First-principles data

| formula | symmetry | method | reflectance (λ = 450 nm) [%] | reflectance (λ = 550 nm) [%] | reflectance (λ = 633 nm) [%] | reflectance (λ = 650 nm) [%] |
|---|---|---|---|---|---|---|
| ScCoCu | Imma | DFT-r2SCAN | 55 | 60 | 58 | 59 |
| monoclinic CoGe | - | DFT-r2SCAN | 45 | 45 | 49 | 50 |
| AgAu2AlTe4 | I-42m | r²SCAN+rVV10 | 21 | 12 | 9 | 16 |
| Ca3Zn2Ga3 | Cmcm | DFT-r2SCAN | 56 | 56 | 61 | 62 |
| Ir | R-3m | DFT-r2SCAN | 72 | 71 | 72 | 72 |
| La2CuZn | Fm-3m | DFT-r2SCAN | 56 | 57 | 55 | 54 |
| Ca3LaIn4 | P4/mmm | DFT-r2SCAN | 57 | 61 | 64 | 64 |
| Ni2RuInB | P4/mmm | DFT-r2SCAN | 44 | 53 | 57 | 59 |